Calculated properties

Q: What does r2SCAN ΔSCF on r2SCAN+rVV10 geometries give for a Hf atom (in CH4Cl2HfN; bonded to N and 2 Cl, and to 2 O of the surface) of the adsorbed product of the step O-HfCl3* + MeNH2 → O-HfCl2(NHMe)* + HCl (earlier: HfCl4 binds at O-H and loses Cl as HCl) on α-cristobalite SiO₂(101) surface with 4.9 single silanol groups per nm² (surface coverage 0.61 nm⁻²) (remark: not checked against measurements; the product may have lower forms; less sure for a transition metal in a compound)?
A: The Hf 4f7/2 XPS peak shift in binding energy, referenced to Hf with 4 bonded Cl neighbours in HfCl₄ vapour is -1.42 eV, the Hf 4f7/2 XPS shift due to initial-state effects, relative to Hf with 4 bonded Cl neighbors in HfCl₄ vapor is -0.84 eV and the final-state relaxation contribution to the Hf 4f7/2 chemical shift from hafnium bonded to 4 chlorine atoms in the free HfCl₄ molecule is -0.58 eV.

Q: What does LAK with a full core hole on r2SCAN geometries give for an O atom (neighbours Ga at 1.83 Å (which has 4 O), Ga at 1.88 Å (4 O), Zn at 2.07 Å (5 O); 3.77 Å from the defect) at an O vacancy (charge 0; the missing O was bonded to 1 In, 2 Ga and 1 Zn; nearest metals Zn at 1.5 Å, Ga at 1.7 Å, Ga at 2.3 Å, In at 2.4 Å and Ga at 3.7 Å) in low-density non-crystalline InGaZnO₄ (mass density 5.53 g/cm³) (broadened by 1 eV, energy scale aligned to the experimental peak of ZnO) (remark: not checked against measurements; a learned potential made the glass)?
A: The O K-edge absorption cross section at the 1st of 2 peaks is 1.28 Mb and the oxygen K-edge photoabsorption cross section at peak 2 of 2 is 0.75 Mb.

Task: estimate the r2SCAN on r2SCAN+rVV10 geometries result for an N atom (bonded to 2 C, and to Hf of the surface) of intact adsorbed pyridine on hydroxylated m-HfO₂(1̄11) slab with 2.3 singly coordinated and 2.3 bridge-bonded OH groups per nm² of surface (surface coverage 0.76 nm⁻²).
Answer: Bader charge on N in the ground state -1.36 e, Q_Bader of N (final state, incl. core-hole charge) -1.21 e and change in adsorbate Bader electron population from the ground state to the core-hole state (overestimates electron transfer) 0.15

Q: What does transition-state theory on rev-vdW-DF2//r2SCAN+rVV10 give for the reaction Ru(chd)(CO)3 → Ru(chd)(CO)2* + CO* (Ru(chd)(CO)3 = tricarbonyl(1,3-cyclohexadiene)ruthenium) at a full inhibitor layer of butanethiol (bound by BuSH → C4H9S* + ½ H2; 5.7 per nm²) on bare Ru(0001) (1.57 nm² cell, gas at 10 Pa) (remark: not checked against measurements; from a constrained structure, not a true saddle; the inhibitors move aside, over an unknown barrier; the top may be a constrained point on the way into the layer; with estimated vibrations)?
A: The Arrhenius activation energy of the reaction from the adsorbed state at 250 °C is 3.89 eV, the log10 of the forward rate constant from the adsorbed state (s⁻¹) at 250 °C is -25.4 and the log10 of the fraction of impinging molecules that react at 250 °C is -40.8.

Task: estimate the PBE0-D3(BJ)/SMD//B3LYP-D4 with no outer waters result for the aqueous conversion of [MoF(OH)3(H2O)2] (distorted octahedral, triplet) to [MoOF(OH)(H2O)2] (square pyramidal, singlet) (water gained or lost referenced to the liquid) (remark: not checked against measurements).
Answer: standard Gibbs free energy change at 25 °C 35.1 kJ/mol

Task: estimate the r2SCAN-D4/SMD//B3LYP-D4 result for Si(OSiH₃)₂(CH₃)–OSiH₃ + H₃O⁺(aq) (Si–O acid hydrolysis, low-k OSG cluster model) (extra explicit waters: 3, etchant: 1 M, mechanism: associative) (remark: this method missed its lab check; the change with temperature is unreliable; probably too high, as the hydronium must stay beside the bond).
Answer: common logarithm of the transition-state theory (TST) rate per bond per second in 1 molar etchant at 80 °C -2.9 and common logarithm of the transition-state theory (TST) rate per bond per second in 1 molar etchant at 160 °C -1.8

Q: What does RPBE give for bcc Mo symmetric tilt Σ9 (114)/[11̄0] GB with Cl solute (A = 0.84 nm² per solute) (remark: the same calculation in r2SCAN missed its lab check)?
A: The ΔE_seg for the most stable segregation site, bulk Mo substitutional reference (negative = attractive) is -2.23 eV.

Task: estimate the HSE06 (partly with r2SCAN force constants) + T-matrix and Boltzmann transport result for Cu(C) in 4H-SiC (polytype 4H, quasicubic carbon site, charge-neutral with 3 unpaired electrons, 1×10^20 defects per cm³, mean over all directions) (remark: the same calculation in r2SCAN missed its lab check; leaves out scattering by the defect's spin or reorientation; from a small supercell, whose images affect the defect strongly).
Answer: lattice thermal conductivity κL at 300 K for a boundary mean free path of 20 nm 24.8 W m-1 K-1, lattice thermal conductivity κL at 300 K for a boundary mean free path of 100 nm 51.7 W m-1 K-1 and lattice thermal conductivity κL at 300 K for a boundary mean free path of 1000 nm 86.1 W m-1 K-1